DFT results

Compound	Space group	Case	Functional	Result
Ni₃B₇O₁₃I	F4̄3c, no. 219	-	r2SCAN+U and HSE06	elastic constant (C11) 348 GPa; elastic constant (C12) 84.5 GPa; elastic constant (C44) 70.0 GPa
NaGeSbO₅	C2/c, no. 15	for T = 300 K	r2SCAN	median free path (heat carriers) 20 nm; median speed (heat carriers) 3.2 km/s; median lifetime (heat carriers) 5.6 ps
YCu3O2(SeO3)2Cl	Pmmn	-	r2SCAN	isochoric specific heat at 298 K 0.487 J/(g K)
ordered Hf₀.₂₅Ti₀.₇₅C	Pm3̄m, no. 221	-	r2SCAN	mean linear thermal expansion (100 K) 2.1 ppm/K; mean linear thermal expansion (200 K) 4.9 ppm/K; mean linear thermal expansion (300 K) 6.4 ppm/K; mean linear thermal expansion (400 K) 7.2 ppm/K; mean linear thermal expansion (500 K) 7.7 ppm/K; mean linear thermal expansion (700 K) 8.1 ppm/K